Formula & Space group & Method & Remark & Mixing energy relative to Ti₃Fe₂Zn and Ti₃Fe₂In in the P4/mmm structure [meV atom⁻¹] \\
\hline
Ti-Fe-Zn-In compound Ti₆Fe₄ZnIn & I4/mmm & WC & doubtful: it includes the strain energy of another functional's geometry & 14.91 \\